DFT results

K2Zn5As4 (Cmcm); hybrid DFT (HSE06); calculated least direct gap: 1.50 eV
BaCoTeO6 (P312); r²SCANh; calculated least direct gap: 2.43 eV; calculated band gap with spin-orbit coupling: 2.38 eV; density: 5.44 g/cm³; energy above competing phases: 5 meV/atom
K2In2B2P4O16(OH)2 (P-1); hybrid DFT (HSE06); calculated least direct gap: 6.34 eV
Ba8RuNb7O28 (P1); hybrid DFT (HSE06); calculated least direct gap: 2.57 eV